Simulation summary

| formula | space group | system | functional | remark | defect formation enthalpy ΔHf [eV] |
|---|---|---|---|---|---|
| TaMoCo4 | C2/m, monoclinic | point defect Ta_Co (q = 0) (site 3 of 3), 36-atom cell, chemical potentials of the pure elements | DFT (r2SCAN) | - | 0.21 |
| Cs3MnI5 | I4/mcm, tetragonal | point defect I_i (q = 0), 36-atom cell, chemical potentials of the pure elements | optPBE-vdW | doubtful: it includes the strain energy of another functional's geometry | 0.17 |